r²SCAN+rVV10 predicts that the ligand transfer F* + HI → I* + HF, which hands I to a top Al atom (originally bonded to 5 F) on α-AlF3(01-12) (CN = 5 site) (1.92 nm² slab cell) has a d_I-Al (new bond, product) of 3.03 Å.